[DFT (r2SCAN)] ordered PbCd1.5Zn0.5Se3 [P4/mmm], pressure: 0.5 GPa: lattice constant a = 4.153 Å, length of lattice vector c = 17.00 Å, D_calc = 7.311 g/cm^3, nearest-neighbor distance averaged over all atoms = 2.763 Å, shortest Pb–neighbor distance in the first coordination shell = 2.937 Å, longest Pb bond length in the first coordination shell = 3.007 Å
[DFT-PBE] 19H-silicon carbide (remark: doubtful: it includes the strain energy of another functional's geometry): ΔHf = -0.25 eV/atom [lab value: SiC (3C, F-43m): formation enthalpy -0.325 eV/atom (298 K)]
[PBE+D3(BJ)] ordered SnSe1.5Te0.5 [P-3m1], in the unit cell of Pt2Se3Te (remark: doubtful): average DOS within approximately ±0.4 eV of the Fermi level = 0.335 states/eV per atom
[PET-OMat-S (machine-learned potential)] MgHgZn2S4 [P3m1]: bulk elastic modulus = 59 GPa
[DFT-PBEsol] vanadium disulfide, isolated sheet, in-plane εxx = εyy = +1.2% (remark: doubtful): magnetic moment per atom = 0.05 μB per atom
[SevenNet-0 (machine-learned potential)] InB3Al2N6 [P3m1]: lowest optical-branch frequency at the BZ center (negative for an imaginary mode) = 69.58 1/cm
[DFT-PBEsol] CuAu-type NaBi (remark: without LO-TO splitting): highest phonon wavenumber at q = 0 (without LO–TO splitting) = 162 1/cm
[DFT (r2SCAN)] Cu2CdSnO4 [P-3m1], ε_[1-100] = -3%, uniaxial: average DOS within approximately ±0.2 eV of the Fermi level = 0.544 states/eV per atom, largest local magnetic moment (spin contribution) = 0.000 Bohr magnetons
[DFT (r2SCAN)] CaTiMoO6 [P312]: lattice constant a = 5.124 Å, length of lattice vector c = 5.000 Å, D_calc = 4.089 g/cm^3, nearest-neighbor distance averaged over all atoms = 1.973 Å, shortest Mo–neighbor distance in the first coordination shell = 1.916 Å, longest Mo bond length in the first coordination shell = 1.916 Å
[DFT (r2SCAN)] cubic NaTaO3 [Pm-3m] (remark: doubtful; without LO-TO splitting): highest phonon wavenumber at q = 0 (without LO–TO splitting) = 594 1/cm
[GLLB-SC] ordered MoSe0.5S1.5, isolated sheet, uniaxial strain of -2.4% parallel to the shortest primitive vector: electron effective mass = 0.65 mₑ
[DFT (r2SCAN)] Ga3PSb2 [Imm2] (remark: without LO-TO splitting): highest phonon wavenumber at q = 0 (without LO–TO splitting) = 350 1/cm
[PET-OMAD-S (machine-learned potential)] Hg6ZnSeTe6 [R3m], ε_[0001] = +2%, uniaxial: strain energy = 2.346 meV/atom, uniaxial stress (+ tensile, − compressive) = 1.123 GPa
[PW91] Ag3CuPd2Sn2 [Pm]: average DOS within approximately ±0.2 eV of the Fermi level = 0.358 states/eV per atom
[AM05] ordered Hf0.5Zr0.5O2 [P-4m2], under biaxial strain of +2.4% in the (100) plane: theoretical minimum direct energy gap = 4.150 eV
[rSCAN] HfNi2Si2 [I4/mmm], under biaxial strain of +2.4% in the (001) plane: average DOS within approximately ±0.2 eV of the Fermi level = 0.462 states/eV per atom
[DFT-PBEsol] ordered Ta0.5Nb0.5P [Pc], under biaxial strain of +2% in the (001) plane: longest Ta bond length in the first coordination shell = 2.553 Å, out-of-plane strain ε⊥ for the (001) orientation = -1.826 %
[PBE+D3(BJ)] NbW3S7Se [Pm], ε_[100] = +2%, uniaxial: cell volume per atom = 18.1 Å³ per atom
[DFT-PBE] Ba3ZrTi2O9 [Cmm2]: theoretical energy gap = 2.14 eV
[DFT-PBE] layered lithium niobite, under biaxial strain of +0.5% in the (0001) plane (remark: without LO-TO splitting): highest phonon wavenumber at q = 0 (without LO–TO splitting) = 680 1/cm
[MACE-MPA-0 (machine-learned potential)] HfZrTiSiO8 [I-4m2], under biaxial strain of +2% in the (110) plane: cell volume per atom = 12.1 Å³ per atom
[MACE-MPA-0 (machine-learned potential)] CsInHf2O6 [P4/mmm], pressure: 6 GPa: cell volume per atom = 14.0 Å³ per atom
[GW (G₀W₀@PBE)] Ga4Al2P5As [Cm], under biaxial strain of -2% in the (001) plane: theoretical energy gap = 1.95 eV
[DFT-PBEsol] ordered Ge0.5Sn2.5N4 [F-43m]: electron effective mass = 0.10 mₑ